First-principles data

At the DFT-r2SCAN level, an O atom (bonded to 1 In, 1 Ga and 2 Zn; 3.30 Å from the defect) at an O vacancy (charge 0; the missing O was bonded to 1 In, 2 Ga and 1 Zn; nearest metals Ga at 1.6 Å, In at 2.1 Å, Ga at 2.2 Å, Zn at 2.5 Å and Ga at 2.9 Å) in amorphous InGaZnO4 of low density (4.75 g/cm³) (remark: such values missed their lab check; a learned potential made the glass) shows a ¹⁷O quadrupolar coupling constant C_Q of 2.45 MHz and an electric field gradient asymmetry parameter of 0.48.